Calculated properties

Crystal, Space group, System, Theory, Remark, Result
Na8IrPtO8, No. 83, "under uniaxial strain of +3.6% in the [110] direction, other dimensions fixed", DFT (PBEsol), -, strain energy E_s 4.170 meV/atom; uniaxial stress (tension positive) 2.773 GPa
C, -, "freestanding sheet, ε_biax = -1.2% in plane", SevenNet-0 (machine-learned potential), -, strain energy E_s 9.439 meV/atom; avg. in-plane σ_2D (tension > 0) -4.909 N/m
Cs2AgSbI6, No. 123, uniaxially strained by -2.25% along [110], MACE-MPA-0 (machine-learned potential), -, strain energy E_s 1.358 meV/atom; uniaxial stress (tension positive) -0.421 GPa
Lu4ScGaAl2O12, No. 146, "under uniaxial strain of +2.4% in the [1-100] direction, other dimensions fixed", DFT (PBEsol), doubtful, strain energy E_s 6.364 meV/atom
Li2ClF, No. 123, uniaxially strained by -1.5% along [100], PBE+D3(BJ), -, strain energy E_s 0.823 meV/atom; uniaxial stress (tension positive) -1.419 GPa
Hf2ZrGeSi2N8, No. 5, "under uniaxial strain of +2% in the [010] direction, other dimensions fixed", PET-OMAD-S (machine-learned potential), -, strain energy E_s 3.943 meV/atom; uniaxial stress (tension positive) 5.246 GPa
spinel CdGa2O4, Fd-3m, "+2% uniaxial strain along [110], other dimensions held", DFT (PBE), -, strain energy E_s 2.749 meV/atom; uniaxial stress (tension positive) 4.898 GPa
Ni3Ga2Sb2, No. 12, uniaxially strained by +1.5% along [100], PET-OMat-S (machine-learned potential), -, strain energy E_s 1.389 meV/atom; uniaxial stress (tension positive) 1.886 GPa
YScN2, No. 123, uniaxially strained by -1% along [110], vdW-DF2, -, strain energy E_s 1.131 meV/atom; uniaxial stress (tension positive) -2.671 GPa
Al2NP, P3m1, "+2% biaxial strain in the (0001) plane, other dimensions held", PBEsol+D3(BJ), -, "strain energy E_s 9.196 meV/atom; average in-plane normal stress (+ tensile, − compressive) 4.758 GPa"
YIn2Al2N5, No. 8, uniaxially strained by +2% along [010], CHGNet 0.3.0+D3(BJ) (machine-learned potential), -, strain energy E_s 1.730 meV/atom; uniaxial stress (tension positive) 2.208 GPa
ordered Mg0.5Zn0.5Se, No. 156, uniaxially strained by +1% along [1-100], PBEsol+U, -, strain energy E_s 0.423 meV/atom; uniaxial stress (tension positive) 0.555 GPa